First-principles data

WC run on Al3As2Sb (space group I-4m2, No. 119) finished: hole effective mass (harmonic mean over directions) = 0.205 m_0
r²SCAN run on Pb2MgWO6 (space group Fm-3m, No. 225) finished: hole effective mass (harmonic mean over directions) = 0.489 m_0
r²SCAN run on rock-salt BaTe (space group Fm-3m), -2% biaxial strain in the (001) plane finished: hole effective mass (harmonic mean over directions) = 0.416 m_0, strain energy = 9.791 meV per atom, average in-plane stress (tensile positive) = -1.829 GPa
rSCAN run on ZnTe, (110)-plane biaxial strain: -1% finished: hole effective mass (harmonic mean over directions) = 0.228 m_0, strain energy = 2.152 meV per atom, average in-plane stress (tensile positive) = -1.033 GPa [measured: unstrained ZnTe (F-43m): hole mass = 0.6 m_e (300 K)]